First-principles data

* ZnInGaO4 (indium gallium zinc oxide) (R3m, rhombohedral), Er at the Zn position, ordered host, 1×10²⁰ defects per cm³ in charge state +1, at 300 K, within the RTA, excluding free-carrier scattering: r²SCAN + T-matrix and Boltzmann transport (remark: this method missed its lab check on dopants that give free carriers; the defect's scattering is probably a little low; the real, disordered material conducts heat much less well) phonon frequency (below which 50% of the heat is carried) 1.3 THz, phonon mean free path (below which 50% of the heat is carried) 210 nm